Computed values

Cl⁺ fragment ion production via e⁻ + PbOCl2 → PbOCl + Cl⁺ + 2e⁻ in the gas phase
functional: CCSD(T)//ωB97X-D3(BJ)
remark: not checked against measurements
E_th (thermochemical, 0 K): 14.65 eV

F/Si(100)-(2×1) (1 ML, one F per dimer atom), surface F atom (bonded to B of the adsorbate; 0.5 Å above the adsorbate-free surface's top heavy atom) beside reacted BCl3 (split into BCl2F (with F from the slab, with no bond to the surface) and Cl (on Si)), at a coverage of 0.85/nm²
functional: PBEsol ΔSCF on r2SCAN+rVV10 geometries
remark: its lab check passed, but had no case like this; other products may be lower
binding energy E_b of the fluorine 1s level with respect to the vacuum level of the surface without adsorbates (calibrated to one measured line): 692.87 eV

Si–Si bond cleavage by water in the Si cluster model Si(OH)3-SiH3 in the aqueous phase, microsolvated by 3 additional waters, in pure water, associative channel
functional: LC-ωPBE-D3(BJ)/SMD//B3LYP-D4
remark: this method missed its lab check
ΔG of the reactant complex vs. separated reactants (25 °C): 14.8 kJ/mol
relative Gibbs energy of TS1 (Si-O formation, 25 °C, separated reactants taken as zero): 57.9 kJ/mol
ΔG of the first intermediate (adduct) vs. separated reactants at 25 °C: 48.6 kJ/mol
G(TS2) − G(separated reactants) for Si–Si cleavage with H transfer at 25 °C: 112.4 kJ/mol
ΔG(IM2) relative to isolated reactants (bond cleaved, new group on central atom, T = 25 °C): 85.1 kJ/mol
Gibbs free energy of TS3 (3 H transfers) relative to the separated reactants at 25 °C: 85.1 kJ/mol

Ni2Si (#62), Ni-rich by 0.2 at.%
functional: r2SCAN + transition-state theory with r2SCAN vibrations
remark: this method missed its lab check on diffusion in compounds; a lower path may exist
E_a of Si net-transport diffusivity (not tracer) at 300 °C, ∥ c: 2.54 eV
base-10 logarithm of the net-transport diffusion coefficient of silicon along [001], as distinct from its tracer value, in cm²/s at 100 °C: -37.1
base-10 logarithm of the net-transport diffusion coefficient of silicon along [001], as distinct from its tracer value, in cm²/s at 300 °C: -25.2
base-10 logarithm of the net-transport diffusion coefficient of silicon along [001], as distinct from its tracer value, in cm²/s at 400 °C: -21.9
Arrhenius pre-exponential term for net Si transport diffusivity along [001], not tracer diffusivity: 0.001 cm²/s
ΔV* for Si diffusion ∥ c (net transport, not tracer): 1.15 atomic volumes

gaseous AlCl(NH2)2, name: diamidochloroaluminium
functional: CCSD(T)//ωB97X-D3(BJ)
remark: not checked against measurements; the ion is at best metastable
adiabatic electron affinity: -0.01 eV
anion vertical detachment energy: 1.26 eV

an O vacancy with added 2 F near the interface of amorphous SiO2 on amorphous InGaZnO4, 0.8 Å into the amorphous InGaZnO4 from interface 1
functional: DFT-HSE06
remark: one site in one model; a lower structure may be missing; includes a wider rearrangement of the stack; not checked against measurements
E_b (positive = bound) vs. 2 isolated interstitial F atoms 3.8 Å into a-SiO2, E_F at the VBM of a-InGaZnO4: 3.21 eV

bare amorphous InGaZnO4 substrate, N atom (in C2H6N; bonded to 2 C, and to Ga of the surface) of the adsorbed product of the step Ta(NMe2)5 → Ta(NMe2)4* + NMe2*, at a coverage of 0.86/nm²
functional: r2SCAN ΔSCF on r2SCAN+rVV10 geometries
remark: not checked against measurements; one small patch, and a learned potential made the glass; the product may have lower forms
core-level N 1s binding-energy shift (relative to N bonded to 2 C and Ta in gaseous Ta(NMe2)5, the mean over its unlike such atoms): 1.11 eV
initial-state part of the N 1s shift (relative to N bonded to 2 C and Ta in gaseous Ta(NMe2)5, the mean over its unlike such atoms): 1.93 eV
final-state (screening) part of the N 1s shift (relative to N bonded to 2 C and Ta in gaseous Ta(NMe2)5, the mean over its unlike such atoms): -0.82 eV

a-SiO2 with an OH site density of 4.1 sites/nm², reaction HexSH → C6H13S* + H* (by S-H scission, opening one of the surface's Si-O bonds; HexSH = hexanethiol), A = 1.45 nm² per cell
functional: ωB97M-V//r2SCAN+rVV10
remark: r2SCAN+rVV10 missed its lab check on barriers; a lower path may exist; one patch of a glass that a learned potential made; the saddle covers only part of the step; the slab has a lower form
activation energy from the adsorbed state: 1.84 eV
transition-state level, with the zero of energy at the separated reactants: 0.79 eV

Pt2Al3 (P-3m1)
functional: LAK
remark: not checked against measurements
S_F, summed over both spins: 17.7 Å⁻²
Fermi velocity averaged over the Fermi surface: 10.9 ×10⁵ m/s
DOS at E_F: 0.164 states/(eV atom)

2H-S2W, Zn dopant on a W site
functional: DD-RSH-CAM
Zn–S nearest-neighbour bond length for charge 0: 2.47 angstrom
Zn off-site displacement, q = 0: 0.12 angstrom
Zn–S nearest-neighbour bond length for charge -1: 2.47 angstrom
Zn off-site displacement, q = -1: 0.07 angstrom
Zn–S nearest-neighbour bond length for charge -2: 2.45 angstrom
Zn off-site displacement, q = -2: 0.03 angstrom

rearranged hydroxylated hexagonal La2O3(0001) surface with OH groups, after substitution of Br for 7.5 OH per nm², surface area of 1.20 nm² per cell
functional: rev-vdW-DF2//r2SCAN+rVV10
remark: a rebuilt layer, which a real surface needn't reach
change in the vacuum level from the unmodified surface, with potentials aligned deep in the slab: 1.57 eV

H interstitial in amorphous In-Ga-O (In:Ga = 1:5), averaged over sites
functional: DFT-HSE06
remark: a learned potential made the glass; not checked against measurements
lowest single-step proton hopping barrier between O atoms, charge state +1: 0.80 eV

the transition state of the gas-phase ligand exchange SiH2Cl2 + Zn(C2H5)2 → SiHCl2CH2CH3 + ZnH(C2H5), singlet path
functional: ωB97X-D3(BJ)
r_Zn–H (forming bond): 1.69 angstrom
Mayer bond order of the developing zinc–hydrogen bond: 0.43

InMe3 adsorbed on Mo(110), with half a layer of O in threefold hollows (2×1), 0.89 intact molecules per nm²
functional: r2SCAN+rVV10
remark: not checked against measurements; at best metastable, as a reacted form is lower in r2SCAN+rVV10
binding energy to the surface (negative if bound): -1.02 eV

gaseous nBuSH, name: 1-butanethiol
functional: binary-encounter-Bethe (BEB) theory on Hartree-Fock orbitals with an ωB97M-V threshold
remark: not checked against measurements
electron-impact ionisation rate coefficient for Maxwellian electrons at kT = 2 eV: 3.7e-16 m³/s
electron-impact ionisation rate coefficient for Maxwellian electrons at kT = 3 eV: 2.9e-15 m³/s
electron-impact ionisation rate coefficient for Maxwellian electrons at kT = 5 eV: 1.9e-14 m³/s
electron-impact ionisation rate coefficient for Maxwellian electrons at kT = 10 eV: 1e-13 m³/s

4H-CSi, W interstitial defect, ground-state structure at each charge state q
functional: DFT-HSE06
remark: not checked against measurements
relaxation volume in charge state +2 with the Fermi level at the valence band maximum: 15.4 Å3
defect relaxation volume in charge state +2 at E_F = E_CBM: 16.1 Å3
formation energy shift per percent of tensile biaxial (001) strain, q = +2, at E_F = E_V: -464 meV/%
lowest slope of formation energy vs. tensile strain among defect orientations, uniaxial stress along [100], charge +2, Fermi level at the valence band maximum: -191 meV/%
strain coefficient of the formation energy (tension positive) for uniaxial loading along [100] with free lateral relaxation, most positive over orientations, charge +2, Fermi level at E_V: -180 meV/%

O-deficient, Y-doped monoclinic ZrO2 (P21/c), 6.25% of cation sites holding Y and 1.56% of O sites empty for charge neutrality, in-plane cell vectors of the polar phase's (001) plane scaled by +3% biaxial strain, own orientation of lowest energy, one special quasi-random Zr30Y2O63 cell
functional: DFT (LDA)
remark: not checked against measurements
direction-averaged clamped-strain static permittivity: 19.4
clamped out-of-plane static permittivity, with the long and twofold axes both in the film plane: 21.2
ε_∞ (mean): 5.17
smallest principal component of the clamped static dielectric tensor: 16.9
median principal value of the static relative permittivity tensor, constant strain: 20.0
largest principal static dielectric constant at fixed strain: 21.2

surface dissociation step CH3CH* + * → CH2CH* + H* on Al/Ir-terminated IrAl(110)
functional: harmonic transition-state theory on optB88-vdW//rev-vdW-DF2
remark: the same calculation in rev-vdW-DF2 missed its lab check on barriers
log10 k_f(200 °C) in s⁻¹: 6.8
log10 k_f(300 °C) in s⁻¹: 7.9
log10 k_f(400 °C) in s⁻¹: 8.6
log10 k_b (s⁻¹ per site, unit coverages) at 300 °C: 3.4

the reaction Ta(NH2)Br3* → Ta(NH2)Br2* + Br* on N-terminated ε-TaN(10-11)
functional: harmonic transition-state theory on optB88-vdW//rev-vdW-DF2
remark: the same calculation in rev-vdW-DF2 missed its lab check on barriers; no saddle, as the path falls straight to the products
log10 k_f(200 °C) in s⁻¹: 12.7
log10 k_f(300 °C) in s⁻¹: 12.7
log10 k_f(400 °C) in s⁻¹: 12.6
log10 k_b (s⁻¹ per site, unit coverages) at 300 °C: 6.8

bare Co(0001), C atom (in C7H10Pt; bonded to 3 H and Pt) of reacted Pt(MeCp)Me3 (split into C7H10Pt (on Co) and 2 × CH3 (on Co)), coverage 1.19 per nm²
functional: PBEsol ΔSCF on r2SCAN+rVV10 geometries
remark: its lab check passed, but had no case like this; other products may be lower
C 1s core-level binding energy relative to E_F (calibrated against one experimental peak): 283.33 eV

H adatom on free-standing monolayer GaTe
functional: DFT-HSE06
remark: the same atoms are lower as another defect; such sites, shapes and spins missed their lab check
spin magnetic moment per supercell, charge state +1: 0.0 μB
d(H–Te) to the nearest neighbour at q = +1: 1.66 angstrom
H height above the top atomic layer in charge state +1: 1.21 angstrom
Bader charge of the H atom in charge state +1: -0.15 e
spin magnetic moment per supercell, charge state 0: 1 μB
d(H–Te) to the nearest neighbour at q = 0: 1.74 angstrom

gas-phase reaction CH2F2 → CH2F + F
functional: a collision-limit estimate on CCSD(T)//PBE0-D3(BJ)
remark: not checked against measurements
log10 of the upper limit to the high-pressure-limit rate constant (s⁻¹) at 200 °C: -37.0
log10 of the upper limit to the high-pressure-limit rate constant (s⁻¹) at 300 °C: -27.5
log10 of the upper limit to the high-pressure-limit rate constant (s⁻¹) at 400 °C: -20.7

gas-phase reaction e + PtH → Pt⁺ + H + 2e
functional: CCSD(T)//ωB97X-D3(BJ)
remark: not checked against measurements
E_th (thermochemical, 0 K): 12.34 eV

gaseous AlH2(CH3), 10 Pa mixed with 100 Pa of N2
functional: unimolecular rate theory on PBE0-D3(BJ)
remark: the same calculation in ωB97M-V missed its lab check on main-group rates
log10 of the total rate of unimolecular breakdown in one step, in s⁻¹, at 100 °C: -24.9
log10 of the total rate of unimolecular breakdown in one step, in s⁻¹, at 200 °C: -16.9
log10 of the total rate of unimolecular breakdown in one step, in s⁻¹, at 300 °C: -11.6
log10 of the total rate of unimolecular breakdown in one step, in s⁻¹, at 400 °C: -7.9
T at which k_uni,tot = 0.01 s⁻¹ (one-step decomposition): 650 °C